Simulation summary

r2SCAN+rVV10 predicts that a C atom (in CH3O3S; bonded to 3 H and S) of the adsorbed product of the step OH* + MeSO3H → O3SMe* + H2O on amorphous SiO2 with 4.1 OH per nm² (coverage 0.69 per nm²) (remark: one small patch, and a learned potential made the glass; the surface is metastable, as it has a lower form; the product may have lower forms) has an internuclear distance of the carbon-hydrogen bond of 1.09 angstrom, an internuclear distance of the carbon-sulfur bond of 1.76 angstrom and a height above the topmost non-hydrogen atom of the adsorbate-free surface of 1.5 angstrom.